magnesium germanium nitride (P63/mmc, #194) by PBEsol => lowest optical phonon at the zone centre (negative if imaginary) -82.16 cm⁻¹
Mg3Zn2Te5 (I-4m2, #119) by r2SCAN => volume 31.7 Å³/atom